crystal & symmetry & system & theory & remark & result \\
\hline
TiO$_{2}$-II & - & Rh-on-Ti substitution, 1 in every 8 substituted & GGA-PBEsol & - & total spin moment per cell 1 μ_B; maximum spin magnetic moment on a single atom 0.473 μ_B \\
SnSi$_{6}$ & #12 & neutral Si vacancy (site 4 of 6), 42 atoms/cell & GGA-PBEsol & doubtful & total spin moment per cell 0.232 μ_B; maximum spin magnetic moment on a single atom 0.016 μ_B \\
Ta$_{2}$Nb$_{2}$Ru & #12 & - & rVV10 & doubtful: it includes the strain energy of another functional's geometry & enthalpy of mixing ΔH$_{mix}$ from the R-3m end members Nb$_{4}$Ru and Ta$_{4}$Ru -37.21 meV/atom \\
TaCo$_{2}$Ni & #166 & (0001) face, 6.2-Å-thick slab & r2SCAN meta-GGA & - & magnetic moment 0.33 Bohr magnetons per atom \\